Simulation summary

the cleavage of SiH4* into SiH3* and H* on the (0001) face of ruthenium predosed with 3.1 Me-amd per square nanometre (1.59 nm² cell, Me-amd: N,N'-dimethylacetamidinate) was studied in rev-vdW-DF2 (remark: this method missed its lab check on clean surfaces' barriers; any barrier to entering the layer is left out), where its transition-state energy relative to the gas-phase reactant equals -1.89 eV.